DFT results

Q: What does GGA-PBEsol give for monoclinic Ga1 Ge1 Sn2 (space group Cm, #8)?
A: The density of states within about 0.2 eV of the Fermi level is 0.423 states/eV per atom and the mean Fermi velocity is 9.384 10⁵ m/s.

Q: What does r2SCAN+rVV10 give for tetragonal Co1 Fe1 Li2 P2 (space group P-4m2, #115) ((001) biaxial strain, ε = -0.5%) (remark: doubtful: the average over energy may be far from the value at the Fermi level itself, and can even change the other way)?
A: The density of states within about 0.2 eV of the Fermi level is 0.218 states/eV per atom.

Q: What does LDA give for rhombohedral ordered Cd0.2Mg0.8Se0.2Te0.8 (space group R-3m, #166) (remark: doubtful)?
A: The density of states within about 0.2 eV of the Fermi level is 0.129 states/eV per atom.

Task: estimate the r²SCAN result for monoclinic Ge1 Ni1 Pd1 Si1 (space group Pm, #6) (ε = +2.4% along [100], all other strain components zero).
Answer: density of states within about 0.2 eV of the Fermi level 0.297 states/eV per atom

Task: estimate the GGA-PBE result for an atomically thin sheet of vanadium diselenide (+3% uniaxial strain along the shortest lattice vector, other dimensions fixed).
Answer: density of states within about 0.2 eV of the Fermi level 0.484 states/eV per atom, spin polarisation near the Fermi level 2.11 %, largest spin moment on one atom 0.848 μB, energy relative to the unstrained cell 5.023 meV/atom and uniaxial stress, positive in tension 1.742 N/m

Task: estimate the r2SCAN+rVV10+SOC result for orthorhombic Mo1 P3 Ta1 W1 (space group Amm2, #38) (-1.2% uniaxial strain parallel to [100]).
Answer: density of states within about 0.2 eV of the Fermi level 0.392 states/eV per atom

Task: estimate the revTPSS result for monoclinic Al3 Cu5 (space group P2/m, #10).
Answer: density of states within about 0.2 eV of the Fermi level 0.234 states/eV per atom

Task: estimate the LAK result for ZrMoC2 (space group R-3m) (-1.2% uniaxial strain along [0001]).
Answer: density of states within about 0.2 eV of the Fermi level 0.304 states/eV per atom and mean Fermi velocity 5.289 10⁵ m/s